Computed values

We ran r²SCAN on GaAlIn₂Se₆ in P1 and found that its formation energy is -0.77 eV per atom.
When monoclinic NbAlO$_{4}$ is calculated with r2SCAN+D3(BJ)-ATM (remark: doubtful: it includes the strain energy of another functional's geometry), the formation energy is -3.11 eV per atom.
When Cu$_{2}$PtTi in P4/mmm, #123 is calculated with r²SCAN, the formation energy is -0.32 eV per atom.
When Sb$_{2}$GaP$_{3}$ in R3, #146 is calculated with SCAN (remark: doubtful: it includes the strain energy of another functional's geometry), the formation energy is 0.21 eV per atom.
We ran r2SCAN+D3(BJ) on Mo$_{2}$S$_{3}$Se in P3m1, #156 and found that its formation energy is -0.97 eV per atom.
When Pt$_{5}$Mn in Cmmm, #65 is calculated with GGA-PBEsol, the formation energy is -0.21 eV per atom.
We ran PET-OMat-S (machine-learned potential) on PdFe$_{5}$Pt$_{2}$ in I4/mmm, #139 and found that its formation energy is -0.11 eV per atom.
When SnMgS$_{2}$ in P3m1, #156 is calculated with SevenNet-l3i5 (machine-learned potential), the formation energy is -0.83 eV per atom.
When Ti$_{4}$Si$_{3}$Ge in Cmmm, #65 is calculated with GGA-PBEsol, the formation energy is -0.59 eV per atom.
When ScNaS$_{2}$ in R-3m, #166 is calculated with GGA-PBEsol, the formation energy is -1.78 eV per atom.
When Ni$_{2}$ZrTi in Amm2, #38 is calculated with HSE (remark: doubtful: it includes the strain energy of another functional's geometry), the formation energy is -0.38 eV per atom.
We ran mBEEF on SnGeS$_{2}$ in Pm, #6 (remark: doubtful: it includes the strain energy of another functional's geometry) and found that its formation energy is -0.27 eV per atom.